Simulation summary

[derived from a search for surface states (r2SCAN)] Pb₆SiO₈ in F4̄3m, #216 (remark: the crystal distorts in a learned potential): fraction of the bulk semilocal band gap retained at the surface = 97 %
[DFT (r2SCAN)] Zr2Ge in P-62m: total magnetic moment per atom = 0.00 Bohr magnetons per atom
[hybrid DFT (HSE06)] strontium zinc niobate (Sr₃ZnNb₂O₉) in P3̄m1, #164: calculated Eg = 4.35 eV
[hybrid DFT (HSE06)] MgZn3O4 in Cm: atomic volume = 11.9 Å3/atom
[DFT (r2SCAN)] Ru₂Ta in P3̄m1, #164: formation energy = -0.20 eV per atom
[r2SCAN+U] V₇Ga₈BiO₂₄ in P3̄m1, #164: B0 = 210 GPa
[DFT (r2SCAN)] VCu₃Se₂S₂ in Cmm2, #35: calculated Eg = 1.04 eV
[DFT (r2SCAN)] BiPb₇Rb₂₄F₄₈ in P1, #1 (remark: the magnetic order is undecided): total magnetic moment per atom = 0.01 Bohr magnetons per atom
[DFT (r2SCAN)] CuPtPd₆ in Fm3̄m, #225 (remark: the magnetic order is undecided): total magnetic moment per atom = 0.10 Bohr magnetons per atom
[DFT (r2SCAN)] Ga₃Ni₂Sr₃ in C2/m, #12: modulus of rigidity (G) = 24 GPa, E = 60 GPa
[r2SCAN+rVV10] SnCa₃Se₄ in R3̄m, #166: total magnetic moment per atom = 0.00 Bohr magnetons per atom
[r2SCAN+U] Mn₅Li₂F₁₂ in C2/m, #12 (remark: the magnetic order is undecided): maximum on-site magnetic moment = 4.28 μ_B, saturation magnetization = 0.00 T, E(lowest non-FM order) − E(FM) = -9 meV per magnetic atom
[DFT (r2SCAN)] Zn₄CdTeSe₄ in Imm2, #44: atomic volume = 24.9 Å3/atom
[r2SCAN+rVV10] CoZrP in Pnma, #62, (210) slab, without spin polarization: surface energy σ = 2.23 J/m2
[derived from HSE06, and from the study of doping limits (r2SCAN, against HSE06's band edges)] GaMg₂CuSe₄ in I4̄2m, #121: energy span from the hole-doping limit to the electron-doping limit = 1.03 eV
[r2SCAN+rVV10] Ba2Bi3 in Immm: ρ = 7.78 g/cm3, E_hull (compound itself excluded from the hull) = -14 meV/atom, cohesive energy per atom = 3.37 eV per atom, total DOS at the Fermi energy = 0.45 per eV per atom